{"formula": "Zn₂CaAs₂", "sg": "P3̄m1", "xc": "r²SCAN", "Frohlich mass (hole) [m_e]": 0.29, "Frohlich mass (electron) [m_e]": 0.25}
{"formula": "InCd₂AgS₄", "sg": "I4̄2m", "xc": "r²SCAN", "Frohlich mass (hole) [m_e]": 0.68, "Frohlich mass (electron) [m_e]": 0.15}
{"formula": "Zn₂SrO₃", "sg": "Immm", "xc": "r²SCAN", "Frohlich mass (hole) [m_e]": 1.7, "Frohlich mass (electron) [m_e]": 0.30}
{"formula": "Mo2Se3S", "sg": "P3m1", "xc": "r²SCAN", "Frohlich mass (hole) [m_e]": 0.92, "Frohlich mass (electron) [m_e]": 1.0}
{"formula": "Cd₃MgTe₄", "sg": "I4̄2m", "xc": "r²SCAN", "Frohlich mass (hole) [m_e]": 0.66, "Frohlich mass (electron) [m_e]": 0.13}
{"formula": "HgP₂", "sg": "Pna2₁", "xc": "r²SCAN", "Frohlich mass (hole) [m_e]": 0.67, "Frohlich mass (electron) [m_e]": 0.19}
{"formula": "cubic perovskite rubidium magnesium trifluoride", "xc": "r²SCAN", "Frohlich mass (hole) [m_e]": 4.4, "Frohlich mass (electron) [m_e]": 0.48}
{"formula": "GaCdAgTe₃", "sg": "Cm", "xc": "r²SCAN", "Frohlich mass (hole) [m_e]": 0.34, "Frohlich mass (electron) [m_e]": 0.072}
{"formula": "TaSrF₇", "sg": "P2₁/m", "xc": "r²SCAN", "Frohlich mass (hole) [m_e]": 4.7, "Frohlich mass (electron) [m_e]": 11}